Computed values

* P63/mmc Ru(0001) on F-43m CdTe(110): r²SCAN+rVV10 (remark: this method failed a lab check: work of separation) work of separation 1.69 J m⁻²
* RbAu(110)/MgF₂(100) junction: r²SCAN+rVV10 work of separation 0.315 J m⁻², shortest nearest-neighbor distance across the interface 2.73 Å, interface dipole Δ -1.13 eV
* Lu₂Ti₂O₇(100)/SrPo(100) junction: r²SCAN+rVV10 work of separation 0.702 J m⁻², shortest nearest-neighbor distance across the interface 2.30 Å, interface dipole Δ 0.0612 eV
* Pna21 CdP2(100) on Fdd2 Ag2O3(010): r²SCAN+rVV10 work of separation 5.10 J m⁻², shortest nearest-neighbor distance across the interface 1.51 Å, interface dipole Δ -1.13 eV